DFT results

According to r2SCAN, Cl solute atom at the Σ9 (114) symmetric tilt grain boundary about the [11̄0] axis in body-centred cubic W (area per solute atom of 0.85 nm²) (remark: not checked against measurements) has a surface segregation energy from a substitutional site in bulk W, solute at its most stable site on either fracture surface (negative if bound) of -7.91 eV.